formula & space group & theory & gap slope with pressure [meV/GPa] & calculated gap slope with log volume [eV] & calculated least direct gap slope with log volume [eV] & hydrostatic bulk modulus [GPa] \\
\hline
ZrSnSeS3 & Pmn21 & r2SCAN+rVV10 & -103 & 2.66 & 3.12 & 25.9 \\